Computed values

Task: estimate the PET-OMat-S (machine-learned potential) result for ZnGePAs (R3m).
Answer: E_form -0.1 eV atom⁻¹

Task: estimate the GGA-PBE result for Sn3Ag7Au2 (Amm2) (remark: doubtful: it includes the strain energy of another functional's geometry).
Answer: E_form 0.1 eV atom⁻¹